Computed values

r2SCAN on r2SCAN+rVV10 geometries run on hydroxylated m-HfO2(-111) slab with 2.3 singly coordinated and 2.3 bridge-bonded OH groups per nm² of surface, C atom (bonded to 2 H, C and Al, and to Hf of the surface) of intact adsorbed AlEt3, 0.76 nm⁻² coverage (remark: a bond of the surface opens) finished: ground-state Bader charge of C = -0.63 e, final-state partial charge on C from Bader analysis, including the charge of the core hole = -1.30 e, increase in the adsorbate's Bader electron population with the core hole (an overestimate of the charge transfer) = 0.18
optB88-vdW//rev-vdW-DF2 run on surface reaction CCHCH2CC(ads) + O(ads) → CCHCHCC(ads) + OH(ads) on Ru(0001) (remark: the same calculation in rev-vdW-DF2 missed its lab check) finished: activation barrier from reactants adsorbed at infinite separation = 1.60 eV
rev-vdW-DF2 run on Mo_W+V_S defect complex in free-standing 2H-WS2 single layer (remark: such values missed their lab check) finished: ε(0/1-) − E_v = 1.61 eV, E_c − ε(0/1-) = 0.25 eV, defect level ε(0/-1) with respect to the vacuum level = -4.32 eV
binary-encounter-Bethe (BEB) theory on Hartree-Fock orbitals with an ωB97M-V threshold run on gaseous ZnMeBr, name: bromo(methyl)zinc (remark: not checked against measurements) finished: total electron ionization (EI) cross-section maximum = 10.1 Å², electron energy at the ionization cross section maximum = 68 eV
r2SCAN + T-matrix and Boltzmann transport run on zinc-blende GeSi (F-43m), Zn on Si's site, ordered model, charge -2, no free-carrier scattering, 1e20 defects/cm³ (remark: this method missed its lab check on dopants that give free carriers; the real, disordered material conducts heat much less well) finished: κ_L (300 K, defect mass perturbation only) = 97.0 W/(m·K), lattice thermal conductivity at 300 K with defect scattering from force-constant changes only = 75.9 W/(m·K)
HSE06-D3(BJ)//r2SCAN+rVV10 run on amorphous Si3N4 film surface with NH2 and NH site densities of 4.3 and 4.3 nm⁻², respectively, reaction Ru(tmm)(CO)3 → Ru(tmm)(CO)2* + CO (Ru(tmm)(CO)3 = tricarbonyl(trimethylenemethane)ruthenium) at a full inhibitor layer of butanal (bound by butanal → C4H8O*; 0.9 per nm²), 1.16 nm² periodic slab model (remark: not checked against measurements; an unconfirmed saddle; its edge-sharing tetrahedra may be unusually reactive; one patch of a glass that a learned potential made; the slab has a lower form) finished: ΔE_TS (vs. separated reactants) = 0.91 eV, activation barrier from the adsorbed state = 1.73 eV, TS energy on the inhibited surface relative to that on the uninhibited surface, each at its best site = 0.07 eV
PBEsol run on wurtzite Al0.67Sc0.33N with Ga on 8.33% of the cation sites, (0001) film at +2% biaxial strain, one quasi-random Al28Sc16Ga4N48 cell (remark: the same calculation in r2SCAN+rVV10 missed its lab check) finished: ε_xx^∞ (x ⊥ c) = 5.56, ε∞ (E ∥ c) = 5.94
scalar-relativistic r2SCAN run on an isolated pair of neutral B and Ni atoms, lowest electronic state found finished: excitation energy from the lowest to the next electron configuration found at 0.35 Å = 0.22 eV, excitation energy from the lowest to the next electron configuration found at 0.4 Å = 0.33 eV, excitation energy from the lowest to the next electron configuration found at 0.45 Å = 0.41 eV, excitation energy from the lowest to the next electron configuration found at 0.5 Å = 0.45 eV, excitation energy from the lowest to the next electron configuration found at 0.6 Å = 0.41 eV, excitation energy from the lowest to the next electron configuration found at 0.7 Å = 0.43 eV